formula	symmetry	case	method	ν_VRH	aggregate compressional wave velocity VP [km/s]	polycrystalline shear wave velocity [km/s]	ΘD (elastic) [K]
RuMo7	Im-3m, no. 229	on the lattice of V7Ru	HSE06 hybrid DFT	0.332	8.062	4.040	574.5